DFT results

MACE-MPA-0 (machine-learned potential) gives Sc substituting for Ti in Ti3Ir2In3 (space group P-62m) (1 in 9) a substitution energy E_sub of -0.36 eV.
r²SCAN gives Hf substituting for Sc (site 1 of 3) in Sc3MnS6 (space group R3) (1 in 9) a substitution energy E_sub of -0.20 eV.
HSE06 gives the point defect Ir_Si in Ni2SiO4 spinel (1 of 4 replaced) a substitution energy E_sub of 9.29 eV.
r2SCAN+rVV10 gives the point defect Cu_Ni in Ru3Ni (space group P-6m2, hexagonal) (1 of 9 replaced) a substitution energy E_sub of 0.15 eV.
WC predicts that the point defect K_Sr in SrCa2Ga2 (space group P4/mbm, tetragonal) (1 of 6 replaced) (remark: doubtful: it includes the strain energy of another functional's geometry) has a substitution energy E_sub of 0.80 eV.
SevenNet-l3i5 (machine-learned potential) gives the point defect Se_Bi (site 1 of 2) in Rb3KNa2Bi2 (space group P3m1, trigonal) (1 of 8 replaced) a substitution energy E_sub of -1.24 eV.
r²SCAN gives Ga substituting for Si in Sc3CuZn3Si2 (space group P31m) (1 in 6) a substitution energy E_sub of 0.28 eV.
PET-OMat-S (machine-learned potential) predicts that the point defect Bi_Te in Cu2CdSiS2Te2 (space group Fmm2, orthorhombic) (1 of 8 replaced) has a substitution energy E_sub of 1.30 eV.
HSE06+D3(BJ) gives the point defect As_S (next to 1 Mo and 2 Re) in NbMo2ReS8 (space group Pmm2, orthorhombic) (1 of 16 replaced) a substitution energy E_sub of 0.18 eV.
r²SCAN predicts that the point defect Ag_Hg (site 2 of 4) in Cd3Hg4Te7 (space group Cm, monoclinic) (1 of 8 replaced) has a substitution energy E_sub of 0.55 eV.
HSE06 predicts that the point defect Co_Ni in InNiSn (space group F-43m, cubic) (1 of 8 replaced) (remark: doubtful: it includes the strain energy of another functional's geometry) has a substitution energy E_sub of 1.21 eV.
HSE06 gives the point defect Mg_Zn in Zn2SiO4 (space group I-42d, tetragonal) (1 of 8 replaced) a substitution energy E_sub of -2.63 eV.